DFT results

When MgNi4O8 [R-3m] is calculated with r2SCAN+U, the formation energy from the elements is -1.19 eV/atom.
We ran r2SCAN+U on MnVSbO6 [Pbcn] and found that its formation energy from the elements is -2.07 eV/atom.
We ran r²SCAN on Ag2CdSiS4 [I-42m] and found that its formation energy from the elements is -0.56 eV/atom.
When Tb2SeS2 [Immm] is calculated with r²SCAN, the formation energy from the elements is -2.34 eV/atom.
When As16S17 [P1] is calculated with r2SCAN+rVV10, the formation energy from the elements is -0.14 eV/atom.
When CaIn2P2 [P63/mmc] is calculated with HSE, the formation energy from the elements is -0.71 eV/atom.
We ran r²SCAN on CaMg5O6 [C2/m] and found that its formation energy from the elements is -2.95 eV/atom.
We ran r2SCAN+rVV10 on dipotassium dimolybdate [P-1] and found that its formation energy from the elements is -2.27 eV/atom.
We ran r²SCAN on WCoB [Pnma] and found that its formation energy from the elements is -0.37 eV/atom.
When LiY3Te4 [I4/mmm] is calculated with GGA-PBEsol, the formation energy from the elements is -1.37 eV/atom.
When TaNb4C4 [I4/m] is calculated with r2SCAN+rVV10, the formation energy from the elements is -0.69 eV/atom.
When Na2Zn3Al [R-3m] is calculated with r²SCAN, the formation energy from the elements is -0.03 eV/atom.
When CaGe2O3 [Pnma] is calculated with HSE06+D3, the formation energy from the elements is -1.85 eV/atom.
We ran r²SCAN on Y4GeS3 [Cmmm] and found that its formation energy from the elements is -2.02 eV/atom.
When Sm4N2S3 [C2/m] is calculated with r²SCAN, the formation energy from the elements is -2.17 eV/atom.
We ran r²SCAN on Sc3TaRu3 [R3m] and found that its formation energy from the elements is -0.47 eV/atom.